NdTlTe2 in No. 166 / r2SCAN+rVV10 / G 20.5 GPa / E 51.2 GPa / Poisson's ratio 0.25 / density 6.99 g/cm³ / inverse volume compressibility 34.1 GPa / Ranganathan–Ostoja-Starzewski anisotropy index 1.6 [experiment: density = 6.9 g/cm³ (α-NaFeO2 type, X-ray density)]
Zn4AuCu in No. 12 / r²SCAN / calculated band gap Eg 0.00 eV